Computed values

GaSiO3 (I41/a, No. 88) by HSE06 hybrid DFT → theoretical minimum direct band gap 4.46 eV